Simulation summary

crystal & symmetry & case & method & cleavage energy [J/m2] \\
\hline
HfZr2S6 & R-3 & sheet, 1 layer & rVV10 & 0.37 \\